Calculated properties

At the r2SCAN on HSE06 geometries level, tin-site magnesium in cassiterite (SnO₂) (charge +1, spin 3/2, about Cs symmetry, nucleus: Sn with 6 O at 2.02 to 2.20 Å, 2.2 Å from the atom with the most spin, mean of 2 alike) (remark: a lower, rearranged state exists; the ground state is unsure; the isotropic part lacks core polarization) shows an isotropic component of the tin-119 hyperfine tensor of 49.2 MHz and an axial component b of the tin-119 hyperfine tensor (A∥ = A_iso + 2b) of 1.85 MHz.